## CaAgTeBr (space group R3̄m)
r²SCAN+rVV10 results
energy separation between the two highest valence bands: 0.00 eV

## RbTlAgCl3 (space group P21/m)
r²SCAN+rVV10 results
energy separation between the two highest valence bands: 0.22 eV

## ordered CuIn₀.₅Ga₀.₅S₂ (space group I4̄2m)
DFT-r2SCAN results
energy separation between the two highest valence bands: 0.00 eV

## ErTmAg₂S₄ (space group P2/m)
r²SCAN+rVV10 results
energy separation between the two highest valence bands: 0.00 eV

## K3DyAs2S8 (space group C2/c)
r²SCAN+rVV10 results
energy separation between the two highest valence bands: 0.13 eV

## FrAcF₄ (space group P4/mmm)
DFT-r2SCAN results
energy separation between the two highest valence bands: 0.09 eV

## KNa2InF6 (space group R3)
DFT-r2SCAN results
energy separation between the two highest valence bands: 0.00 eV

## NaPaSe₂S (space group Cmcm)
r²SCAN+rVV10 results
energy separation between the two highest valence bands: 0.00 eV

## C8H12Br2N5ORe (space group P-1)
r²SCAN+rVV10 results
energy separation between the two highest valence bands: 0.14 eV

## MgTe₃O₈ (space group C2/c)
DFT-r2SCAN results
energy separation between the two highest valence bands: 0.00 eV

## KLaCdO3 (space group P21/m)
DFT-r2SCAN results
energy separation between the two highest valence bands: 0.00 eV

## CsYZnO₃ (space group Cmcm)
DFT-r2SCAN results
energy separation between the two highest valence bands: 0.00 eV

## CeNCl (space group R3̄m)
r²SCAN+rVV10 results
energy separation between the two highest valence bands: 0.90 eV

## CsRb₂AlF₆ (space group R3̄m)
DFT-r2SCAN results
energy separation between the two highest valence bands: 0.00 eV

## Pr₅Si₂O₈(SeO₃)₃F (space group P1̄)
DFT-r2SCAN results
energy separation between the two highest valence bands: 0.01 eV

## CaLa₂Se₄ (space group I4̄2d)
r²SCAN+rVV10 results
energy separation between the two highest valence bands: 0.00 eV